Calculated properties

Compound  Symmetry  Case  lab value  Functional  Result
cubic AuInSn (110) surface  No. 216  7.0 Å thin film  -  HSE06  density of states N(E) averaged over approximately E$_F$ ± 0.2 eV 0.534 states/eV per atom
trigonal La$_3$As$_2$S (10$\bar{1}$0) surface  No. 164  11.1 Å thin film  -  HSE06  density of states N(E) averaged over approximately E$_F$ ± 0.2 eV 0.491 states/eV per atom
rhombohedral CoSe  No. 166  sheet, layer count 1  -  r2SCAN  density of states N(E) averaged over approximately E$_F$ ± 0.2 eV 0.810 states/eV per atom
MoPt$_2$Si$_2$Ge  -  (010) film, ~9 Å thick, indexed on the ordered crystal's axes, outermost Si replaced by Sn  -  HSE12s  density of states N(E) averaged over approximately E$_F$ ± 0.2 eV 0.715 states/eV per atom
trigonal La$_2$Pd$_6$B (0001) surface  No. 164  10.6 Å thin film  -  PBEsol  density of states N(E) averaged over approximately E$_F$ ± 0.2 eV 0.275 states/eV per atom
tetragonal Sc$_3$Co$_2$Pd  No. 123  -  -  HSE06  density of states N(E) averaged over approximately E$_F$ ± 0.2 eV 0.332 states/eV per atom; spin polarization near the Fermi level 45.71 %; largest atomic spin magnetic moment 1.508 μB
tetragonal ScTi$_4$Rh$_5$ (101) surface  No. 123  11.7 Å thin film  -  r2SCAN+SOC  density of states N(E) averaged over approximately E$_F$ ± 0.2 eV 0.742 states/eV per atom
tetragonal TaNi$_2$Al$_5$  No. 139  -  -  r2SCAN+rVV10  density of states N(E) averaged over approximately E$_F$ ± 0.2 eV 0.263 states/eV per atom
hexagonal IrZn$_2$Ge (0001) surface  No. 194  16.4 Å thin film  -  r2SCAN  density of states N(E) averaged over approximately E$_F$ ± 0.2 eV 0.186 states/eV per atom
TbIr2Si2  P4/nmm  -  TbIr2Si2 (I, I4/mmm): ordered moment 8.1 μB (for Tb)  optPBE-vdW  density of states N(E) averaged over approximately E$_F$ ± 0.2 eV 1.285 states/eV per atom; spin polarization near the Fermi level -60.31 %; largest atomic spin magnetic moment 5.727 μB
monoclinic Hf$_2$TiN$_2$ (001) surface  No. 12  22.5 Å thin film  -  WC  density of states N(E) averaged over approximately E$_F$ ± 0.2 eV 0.494 states/eV per atom
tetragonal CaPdAuGa$_2$  No. 129  -  -  HISS  density of states N(E) averaged over approximately E$_F$ ± 0.2 eV 0.355 states/eV per atom